Computed values

* Sr2HfSnO6(100) surface [I4/m, tetragonal], 11.3 Å film: DFT (LDA) average nearest-neighbor distance ⟨d_NN⟩ 2.096 angstrom, film thickness (nucleus to nucleus) 10.51 angstrom, shortest interatomic distance 1.913 angstrom
* Ga2Al3P4As(11-20) surface [R3m, rhombohedral], 5.9 Å film: DFT-PBE average nearest-neighbor distance ⟨d_NN⟩ 2.369 angstrom, film thickness (nucleus to nucleus) 4.604 angstrom, shortest interatomic distance 2.330 angstrom